[LAK on r2SCAN geometries] amorphous oxide of Ga and Zn in the atomic ratio 1:2, Zn atom (bonded to 4 O; 3.96 Å from the defect) at interstitial H (charge -1; as a hydroxyl; nearest metals Ga at 2.5 Å, Zn at 2.6 Å, Zn at 2.7 Å, Zn at 2.8 Å and Ga at 2.8 Å) (remark: such values missed their lab check; a learned potential made the glass; metals trap two of the electrons, and in HSE06 such forms are almost never as stable as charge +1): C_Q (e²qQ/h) of ⁶⁷Zn = 12.2 MHz
[LAK on r2SCAN geometries] amorphous oxide of In and Zn in the atomic ratio 1:2, Zn atom (bonded to 4 O; 3.15 Å from the defect) at interstitial H (charge -1; as a hydroxyl; nearest metals Zn at 2.4 Å, Zn at 2.5 Å, Zn at 2.5 Å, Zn at 2.5 Å and In at 3.1 Å) (remark: such values missed their lab check; a learned potential made the glass; it may ionize in a larger cell; metals trap two of the electrons, and in HSE06 such forms are almost never as stable as charge +1; includes a lasting rearrangement of the glass): C_Q (e²qQ/h) of ⁶⁷Zn = -14.4 MHz